First-principles data

adsorbate-free Si0.5Ge0.5(100) with p(2×2) dimer buckling, reaction SiH3Me → SiH2Me* + H* (SiH3Me = methylsilane), 1.22 nm² cell, gas at 10 Pa; transition-state theory on rev-vdW-DF2//r2SCAN+rVV10 (remark: this method missed its lab check on sticking probabilities; a lower path may exist; one random arrangement of the alloy; the product can fall back, so it assumes a further step that takes 1 s); log10 of the site-normalized net reaction rate in s⁻¹ at 150 °C, with competing channels neglected 1.3; log10 of the site-normalized net reaction rate in s⁻¹ at 250 °C, with competing channels neglected 1.3; log10 of the site-normalized net reaction rate in s⁻¹ at 350 °C, with competing channels neglected 0.8; log10 of the site-normalized net reaction rate in s⁻¹ at 450 °C, with competing channels neglected -0.8
baddeleyite-type HfO2, Au substituting for Hf (Au_Hf), net spin 0 μB at charge -1 and 1 μB at charge -2; DFT-r2SCAN (remark: the host also self-traps holes; such energies were too low in their lab check); Eem for hole capture at q = -2 (vertical, if radiative) 1.51 eV; vertical excitation energy from the VBM to the defect level, initial charge state -1 3.91 eV
SiH3CH3(ads) → CH3(ads) + SiH3(ads) on mixed-terminated (Co/Si) CoSi(100); harmonic transition-state theory on optB88-vdW//rev-vdW-DF2 (remark: the same calculation in rev-vdW-DF2 missed its lab check on barriers; it probably has a faster way to split); log10 of the forward rate coefficient in s⁻¹ at 200 °C 3.9; log10 of the forward rate coefficient in s⁻¹ at 300 °C 5.4; log10 of the forward rate coefficient in s⁻¹ at 400 °C 6.5; log10 kb (s⁻¹ per site, unit coverages) at 300 °C 6.0; log10 of the reactive sticking coefficient at 300 °C -1.6
O interstitial in 1:1:2 (In:Ga:Zn) amorphous In-Ga-Zn oxide, at a site where it rests at charge 0 as a peroxide ion, with O bonded to Ga at 2.13 Å, Zn at 2.16 Å, In at 2.22 Å, and O bonded to Ga at 1.91 Å, Zn at 2.10 Å, Zn at 2.11 Å; DD-PBE0 (remark: a learned potential made the glass; not checked against measurements, and a related check on crystals missed; one site in one model; includes a lasting rearrangement of the glass); E_CBM - E(0/-2) 1.33 eV; E(0/-2) - E_VBM 2.06 eV
amorphous indium gallium oxide with an atomic In:Ga ratio of 1:1, O atom (bonded to 1 In and 2 Ga; 2.90 Å from the defect) at an O vacancy (charge 0; the missing O was bonded to 2 In and 1 Ga; nearest metals Ga at 1.7 Å, In at 1.9 Å, In at 2.0 Å, Ga at 3.7 Å and In at 3.7 Å); DFT-r2SCAN (remark: such values missed their lab check; a learned potential made the glass; the structure isn't a minimum in HSE06); nuclear quadrupole coupling constant C_Q of ¹⁷O 5.73 MHz; quadrupole asymmetry parameter η 0.06
N_O defect in amorphous InGaZnO4, at an O site originally bonded to Ga at 1.89 Å, Ga at 1.89 Å, In at 2.20 Å, Fermi level at the conduction band minimum, against ½N2 and ½O2; HISS (remark: a learned potential made the glass; not checked against measurements, and a related check on crystals missed; a single hole may be bound too weakly; one site in one model); defect formation energy, q = 0 4.42 eV
the reaction Mo(CH2CHCH2)Cp(CO)* → MoCp(CO)* + CH2CHCH2* on Mo(321); optB88-vdW//rev-vdW-DF2 (remark: the same calculation in rev-vdW-DF2 missed its lab check); forward barrier Ea,fwd, referenced to the adsorbed reactant 0.45 eV
diamond (C), H at an interstitial site (H_i), charge -1, D3d symmetry; RPBE at r2SCAN's lattice; average distance between the defect H atom and 2 neighboring C atoms 1.163 angstrom
clean W(110), reaction SiH2(NEt2)2 → SiH(NEt2)2* + H* (SiH2(NEt2)2 = bis(diethylamino)silane) at a full inhibitor layer of (dimethylamino)trimethylsilane (bound by SiMe3(NMe2) → SiC5H14N* + ½ H2; 2.0 per nm²), 1.48 nm² cell; optB88-vdW//r2SCAN+rVV10 (remark: not checked against measurements; the inhibitors move aside, over an unknown barrier; the top may be a constrained point on the way into the layer); apparent barrier (transition state vs. separated reactants) -0.26 eV; ΔETS = ETS(with inhibitor) − ETS(without inhibitor), best site on each surface 3.04 eV
the reaction cyclo[CCH(O)CH2CH2CCHCH2CH]* + O* → cyclo[CCH(O)CH2CH2CCHCHCH]* + OH* on Rh(111); RPBE//rev-vdW-DF2 (remark: not checked against measurements); energy change of the surface reaction, each species adsorbed on its own -0.25 eV
beta-Si3N4, C at an interstitial site (C_i), charge +4, atom: N with 1 C at 1.33 Å and 2 Si at 1.77 Å, 1.3 Å from the defect; r2SCAN ΔSCF (remark: such values missed their lab check; less sure, as charge may have moved towards the hole); ΔEB(N 1s) relative to the same site in the perfect lattice 4.17 eV; N 1s core-level shift with respect to the site-averaged pristine bulk value 4.27 eV; final-state contribution to the N 1s core-level shift relative to the same site in the perfect crystal -0.25 eV
gaseous Pd(OH)2, name: dihydroxopalladium; B2GP-PLYP-D3(BJ)//ωB97X-D3(BJ) (remark: not checked against measurements); IP_vert 10.24 eV; first adiabatic ionization energy 9.99 eV; E(neutral) − E(anion) with both at the neutral equilibrium geometry 2.39 eV; electron affinity E(optimized neutral) − E(optimized anion) 2.55 eV; VDE (anion) 2.73 eV
interstitial O near the interface of amorphous Al2O3 on amorphous InGa3Zn2O8, 1.2 Å into the amorphous Al2O3 from interface 2, bonded to 1 Ga + 1 O + 1 Zn at charge +2, bonded to 2 Al + 1 Zn at charge -2; HISS (remark: one site in one model; not converged with the cell's size; its depth differs with its charge; the same calculation in HSE06 missed its lab check); effective correlation energy U_eff at charge state +1 0.01 eV; effective correlation energy U_eff at charge state 0 2.38 eV
bare wurtzite ZnO(10-10), C atom (in C3H8N; bonded to 2 H, N and C) of the adsorbed product of the step Hf(NEtMe)4 → Hf(NEtMe)3* + NEtMe*, coverage 0.75 per nm²; r2SCAN ΔSCF on r2SCAN+rVV10 geometries (remark: not checked against measurements; the product may have lower forms); XPS chemical shift of C 1s vs. C bonded to 2 H, N and C in Hf(NEtMe)4(g) -0.68 eV; initial-state part of the C 1s shift (relative to C bonded to 2 H, N and C in gaseous Hf(NEtMe)4) 0.45 eV; final-state (screening) part of the C 1s shift (relative to C bonded to 2 H, N and C in gaseous Hf(NEtMe)4) -1.13 eV
Si(100)-(2×1):H with one H on each dimer atom, etch step (*Si)2(*SiH)SiH + H2O(g) + H2O(g) → (*Si)(*SiH)SiH(OH) + *SiH + H2O(g) (H2O breaking the Si-Si back bond, with a second H2O as the proton's relay), 1.18 nm² cell; r2SCAN+rVV10; zero-point energy correction to the activation barrier, relative to the adsorbed state -0.09 eV; ΔZPE of the transition state relative to the separated reactants 0.04 eV; zero-point correction to the co-adsorption energy of both molecules before reaction 0.14 eV; zero-point vibrational energy correction to the overall reaction energy, separated reactants to separated products 0.01 eV
wurtzite Al0.83Sc0.17N with Y on 4.17% of the cation sites, stress-free, one quasi-random Al38Sc8Y2N48 cell; r2SCAN+rVV10; stiffened longitudinal acoustic velocity along c 9.52 km s⁻¹
initial complex of RhCl(CO)2 with Zn(C2H5)2 on the gas-phase ligand-exchange pathway to Rh(C2H5)(CO)2 + Zn(C2H5)Cl, singlet; ωB97M-V//ωB97X-D3(BJ) (remark: not checked against measurements); relative enthalpy at 298 K (vs. separated reactants) -89.7 kJ/mol
gas-phase dissociation Si(vinyl)F3⁺ → Si(vinyl)F2⁺ + F; ωB97M-V//ωB97X-D3(BJ) (remark: not checked against measurements); dissociation energy D_0 3.80 eV
clean Ru(0001), (cyclopentadienyl)trimethoxohafnium adsorbed on a full inhibitor layer of acetylacetone (enol) (bound by Hacac → C5H7O2* + ½ H2; 2.5 per nm²), less one molecule per cell,, 1.57 nm² cell; transition-state theory on r2SCAN+rVV10 (remark: not checked against measurements; with estimated vibrations); Arrhenius E_des for intact molecular desorption at 250 °C 1.29 eV; log10 of the frequency factor for molecular desorption in s⁻¹ at 250 °C 23.1; log10 of the molecular desorption rate constant in s⁻¹ at 150 °C 7.6; log10 of the molecular desorption rate constant in s⁻¹ at 250 °C 10.6; log10 of the molecular desorption rate constant in s⁻¹ at 350 °C 12.6
the gas-phase reaction Ir(hfac)(CO)2 → Ir(CO)2 + hfac, hfac: hexafluoroacetylacetonato; ωB97M-V//PBE0-D3(BJ) (remark: not checked against measurements; spin-orbit coupling is treated only roughly); DH_298 (bond dissociation enthalpy) 434.6 kJ/mol; free energy change ΔG for the reaction at 298 K, 1 bar 371 kJ/mol; free energy change ΔG for the reaction at 500 K, 1 bar 326 kJ/mol; free energy change ΔG for the reaction at 700 K, 1 bar 282 kJ/mol
V_O near the interface of orthorhombic Hf0.5Zr0.5O2 with its (100) face on amorphous SiO2, 5.0 Å into the amorphous SiO2 from interface 1, total charge 0, reaction: Si-Si + H2 → Si-H + H-Si; r2SCAN + transition-state theory with a kT/h prefactor (remark: one path at one site in one model; may include a change elsewhere in the stack; not checked against measurements); lg(kf/s⁻¹), ZPE-corrected, at 125 °C -13.2; lg(kf/s⁻¹), ZPE-corrected, at 400 °C -2.3; zero-point-corrected log10 of the reverse reaction rate in s⁻¹ at 125 °C -21.8; zero-point-corrected log10 of the reverse reaction rate in s⁻¹ at 400 °C -7.4
adlayer of MoCp on Si-terminated hexagonal MoSi2(10-11), 1.78 nm² cell; rev-vdW-DF2 (remark: at best metastable in rev-vdW-DF2; lies above a mixture of thinner and denser layers in rev-vdW-DF2); electron work function at a surface coverage of 2.2 nm⁻² 3.98 eV; layer-averaged Bader charge of the adsorbates at a surface density of 2.2 nm⁻² 0.22 e
monoclinic (P21/c) HfO2 with Ce on 9.38% of the cation sites, stress-free, one quasi-random Hf29Ce3O64 cell; r2SCAN+rVV10; mean qB(Ce) 2.41 e; mean qB(Hf) 2.72 e; mean qB(O) -1.35 e
Ru adatom on pseudomorphic 2 ML Pt/Ir(111); transition-state theory on RPBE with r2SCAN+rVV10's prefactor (remark: not checked against measurements; the added element's arrangement is assumed); hopping rate per path in the easiest direction at 25 °C 3.6e+09 s⁻¹; hopping rate per path in the easiest direction at 100 °C 1.3e+10 s⁻¹; hopping rate per path in the easiest direction at 250 °C 5.9e+10 s⁻¹
Si4O5N2 (amorphous), one triplet O2 molecule, at one cell's bottleneck, in a ring of 6 Si, 3 N and 3 O atoms, centred 1.85 Å from the nearest atom of the undisturbed glass, closest contact O to O 2.47 Å; PBE0-D3(BJ) on r2SCAN+rVV10 geometries (remark: not checked against measurements; a learned potential made the glass; the search can miss sites where the gas takes an electron or reacts); energy barrier for permeation from the gas phase to the highest saddle point on the most favourable path through the glass 1.14 eV; Ea for diffusion (highest transition state on the easiest route through the glass vs. the most stable site) 1.37 eV
wurtzite AlN, Ge substituting for N (Ge_N), charge 0, spin 1/2, about C1 symmetry, nucleus: Al with 3 N at 1.85 to 1.89 Å and 1 Ge at 2.27 Å, 2.27 Å from the atom with the most spin; DFT-HSE06; ²⁷Al quadrupolar coupling constant 5.38 MHz; η 0.79; Voronoi spin population of the atom 0.096 electrons; s-orbital spin population in the atom's PAW sphere 0.009 electrons; p-orbital spin population in the atom's PAW sphere 0.031 electrons; d contribution to the site's PAW-sphere spin magnetisation 0.011 electrons
the gas-phase ion-pair formation e⁻ + Mg(NEt2)(OH) → Mg(OH)⁻ + NEt2⁺ (rearranged) + e⁻; B2GP-PLYP-D3(BJ)//ωB97X-D3(BJ) (remark: not checked against measurements); 0 K thermochemical threshold energy 7.01 eV
bare NiAl(110), C atom (bonded to O and Co, and to Ni of the surface) of intact adsorbed Co(CO)3(NO), coverage 1.08 per nm²; PBEsol ΔSCF on r2SCAN+rVV10 geometries (remark: not checked against measurements); C 1s CLS with the bare substrate's work function added, vs. gaseous Co(CO)3(NO) (C site bonded to O and Co) -3.17 eV
gas-phase reaction SiH3OCH(CH2N(CH3)2)(CH3) → Hdmap + SiH2, Hdmap: 1-dimethylamino-2-propanol; CCSD(T)//PBE0-D3(BJ) (remark: the same calculation in ωB97M-V missed its lab check on main-group barriers; the saddle lies below the separated products); transition-state enthalpy relative to reactants at 298 K, one step 261.7 kJ/mol
t-Hf0.5Zr0.5O2 (space group P42/nmc) co-doped with 6.25% La and 6.25% Ga on cation sites plus 3.12% compensating V_O per O site, stress-free, one quasi-random Hf14Zr14La2Ga2O62 cell; HSE06 on r2SCAN+rVV10 geometries (remark: not checked against measurements); highest occupied state relative to that of the ferroelectric Pca2_1 phase (anion alignment) 0.00 eV; ΔEC relative to the polar Pca21 phase (aligned at the anions) 0.55 eV
Au4Al (P2_13, No. 198), r2SCAN structure; LAK + Boltzmann transport with a constant mean free path (remark: the same calculation in r2SCAN missed its lab check; the mean Hall coefficient's sign depends on the scattering that is assumed); ordinary Hall coefficient R0 in the weak-field limit at 295 K (negative for electron-like carriers) -0.399 ×10⁻¹⁰ m³/C
bare monoclinic ZrO2(-111), surface Zr atom (bonded to 6 O, and to O of the adsorbate; 1.3 Å below the adsorbate-free surface's top heavy atom; one of 2 alike) beside reacted acetylacetone (enol) (split into C5H7O2 (on Zr) and H (on O)), coverage 0.75 per nm²; PBEsol ΔSCF on r2SCAN+rVV10 geometries (remark: its lab check passed, but had no case like this; other products may be lower; less sure for a transition metal in a compound); binding energy offset of the zirconium 3d5/2 photoemission peak from the substrate's own peak 0.07 eV